Computed values

BaCuF4 (Cmc21) by HSEsol (remark: doubtful) -> computed widest gap near the Fermi level 2.989 eV
B27 titanium monosilicide (1 0 0), 12.9 Å thick by MACE-MPA-0 (machine-learned potential) -> surface energy 2.30 J/m2
SnSi3 (0 1 0) (Fmm2), H-passivated thin film, t = 4.8 Å by RPBE -> electron affinity 3.61 eV
Al4P2S3 (11-20) (P-6m2), 15.1 Å thick by vdW-DF-cx -> work function 4.80 eV
HfZrN2 (P-6m2), N_i^0, 36-atom supercell, referenced to the pure elements by PET-OMAD-S (machine-learned potential) -> formation energy 3.02 eV
Mn2CoAu (1 1 0) (P4/mmm), 4.2 Å thick by GGA-PBE (remark: not the ground state) -> magnetic moment 2.31 μB/atom
HfZrSi2 (0 0 1) (P21/c), 12.2 Å thick by GGA-PBE (remark: doubtful: it includes the strain energy of another functional's geometry) -> surface energy 2.18 J/m2
Cd3SeTe2 (P3m1), P substituting for Se (site 2 of 2), 1 in 6 by GGA-PBEsol -> computed widest gap near the Fermi level 0.297 eV, computed gap between filled and empty levels 0.000 eV
rock-salt PbSe (Fm-3m), (110) surface, 8.8 Å film by HSE06 hybrid DFT -> computed smallest direct gap 1.791 eV [expt.: bulk PbSe (rocksalt, Fm-3m): smallest direct gap 0.29 eV (300 K, direct)]
manganese silicon nitride (Pna21), Ga_Si, substitution level 1/8 by r2SCAN meta-GGA (remark: doubtful) -> net spin moment of the cell 0.101 μB, largest spin moment on one atom 3.768 μB
rock-salt TiN (Fm-3m), (110) surface, 7.5 Å film by GGA-PBEsol -> work function 3.14 eV [expt.: TiN (Fm-3m): work function 3.75 eV]
PtPdSi2 (0 0 1) (P21/m), 12.1 Å thick by GGA-PBE -> density of states within about 0.2 eV of the Fermi level 0.406 states/eV per atom